PbZnO2 (P4mm, #99), -0.8% uniaxial strain along [110] by rev-vdW-DF2 -> V/N 16.4 Å³ per atom
AlInPSb (R3m, #160), at 3 GPa by PBE -> conduction-band effective mass 0.08 m_0
SnZnNiCo (P4mm, #99), -1.2% biaxial strain in the (001) plane by PET-OMat-S (machine-learned potential) -> V/N 13.8 Å³ per atom
cubic perovskite lanthanum aluminate by MACE-MPA-0 (machine-learned potential) -> polycrystalline longitudinal sound velocity 7.565 km s⁻¹, vt (polycrystal) 4.408 km s⁻¹, ΘD (elastic) 652.6 K
Co2Te3O8 (C2/c, #15) by PBEsol -> Co-site bond length averaged over the 5 nearest neighbours 2.040 angstrom
W3GeO8 (Pmmm, #47), on the lattice of Sn3GeO8 by PBEsol -> electronic density of states near the Fermi level (within about 0.4 eV) 0.612 states/eV per atom
ZnPbSeTe (R3m, #160) by r²SCAN+rVV10+SOC -> E_form -0.33 eV per atom
CsCl-type cobalt monosilicide by LDA -> electronic density of states near the Fermi level (within about 0.2 eV) 0.966 states/eV per atom, average Fermi velocity 2.737 10⁵ m/s, spin polarization P close to the Fermi level -26.07 %, largest on-site spin moment 0.185 Bohr magnetons